Calculated properties

Task: estimate the r2SCAN+rVV10 result for a parallel bilayer of Bi2Te3 with its upper layer shifted 5/12 of the cell's long diagonal from AbCaB BcAbC stacking (sites lettered from the bottom, anions in capitals, AbCaB CaBcA is at 1/3) (remark: not checked against measurements).
Answer: energy relative to AbCaB CaBcA stacking 22.17 meV per unit cell and van der Waals gap (distance between facing atomic planes) 3.140 Å